Computed values

crystal & case & method & remark & result \\
\hline
bare β-Si3N4(10-10) & surface Si atom (bonded to 3 N, and to Cl of the adsorbate; 0.1 Å above the adsorbate-free surface's top heavy atom) beside intact adsorbed HCl, coverage 0.76 per nm² & PBEsol ΔSCF on r2SCAN+rVV10 geometries & its lab check passed, but had no case like this; at best metastable, as a reacted form is lower & Si 2p3/2 binding energy (referenced to the vacuum level of the adsorbate-free surface, calibrated to one measured line) 108.21 eV; Si 2p3/2 binding energy shift relative to the substrate peak 0.94 eV \\
bare (100)-oriented silicon surface with asymmetric dimers in a primitive (2×2) pattern & surface Si atom (bonded to 3 Si, and to N of the adsorbate; 0.4 Å below the adsorbate-free surface's top heavy atom) beside reacted SiH2(NEt2)2 (split into C4H12NSi (on Si) and C4H10N (on Si)), coverage 0.42 per nm² & HSE06 ΔSCF on r2SCAN+rVV10 geometries & its lab check passed, but had no case like this; other products may be lower & Si 2p3/2 binding energy (referenced to the vacuum level of the adsorbate-free surface, calibrated to one measured line) 105.23 eV; Si 2p3/2 binding energy shift relative to the substrate peak 0.94 eV \\
p(2×2) asymmetric-dimer phase of clean Si$_{0.5}$Ge$_{0.5}$(100) & surface Si atom (bonded to 3 Ge, and to O of the adsorbate; 0.6 Å below the adsorbate-free surface's top heavy atom) beside intact adsorbed CO2, coverage 0.82 per nm² & r2SCAN ΔSCF on r2SCAN+rVV10 geometries & one random arrangement of the alloy & Si 2p3/2 binding energy (referenced to the vacuum level of the adsorbate-free surface, calibrated to one measured line) 104.67 eV; Si 2p3/2 binding energy shift relative to the substrate peak 0.46 eV; initial-state component of the Si 2p3/2 binding energy shift with respect to the substrate line 0.27 eV; core-hole screening contribution to the Si 2p3/2 BE shift relative to the substrate signal 0.19 eV \\
non-crystalline SiO$_{2}$ carrying 4.1 OH per nm² of surface & Si atom (in a molecule with no bond to the surface; bonded to 4 I) of intact adsorbed SiI4, coverage 0.69 per nm² & HSE06 ΔSCF on r2SCAN+rVV10 geometries & its lab check passed, but had no case like this; one small patch, and a learned potential made the glass; the surface is metastable, as it has a lower form & Si 2p3/2 binding energy (referenced to the vacuum level of the adsorbate-free surface, calibrated to one measured line) 108.20 eV; Si 2p3/2 binding energy shift relative to the substrate peak -0.71 eV \\
AlN(10-10), with one OH on each top Al and one H on each top N & Si atom (in Cl5Si2; bonded to 2 Cl and Si, and to O of the surface) of the adsorbed product of the step O-H* + Si2Cl6 → O-Si(SiCl3)Cl2* + HCl (SiCl3 = trichlorosilyl), coverage 1.08 per nm² & PBEsol ΔSCF on r2SCAN+rVV10 geometries & its lab check passed, but had no case like this; the surface is metastable, as it has a lower form; the product may have lower forms & Si 2p3/2 binding energy (referenced to the vacuum level of the adsorbate-free surface, calibrated to one measured line) 107.24 eV \\
bare C54-TiSi2(001) & surface Si atom (bonded to 2 Si and 4 Ti, and to Si of the adsorbate; 0.1 Å above the adsorbate-free surface's top heavy atom) beside reacted SiMe3F (split into C3H9Si (on Si and Ti) and F (on Ti)), coverage 0.64 per nm² & r2SCAN ΔSCF on r2SCAN+rVV10 geometries & its lab check passed, but had no case like this; the thin slab distorts; the surface is metastable, as it has a lower form; other products may be lower & BE(Si 2p3/2) relative to the Fermi edge with single-line experimental calibration 99.05 eV; Si 2p3/2 binding energy shift relative to the substrate peak 0.08 eV; initial-state component of the Si 2p3/2 binding energy shift with respect to the substrate line 0.09 eV; core-hole screening contribution to the Si 2p3/2 BE shift relative to the substrate signal -0.01 eV \\